NdMgGa(0001) [P-62m] / the study of adsorption in HSE06+D4 (starting from r2SCAN's structures) / Cl adsorption energy (HSE06+D4): -3.585 eV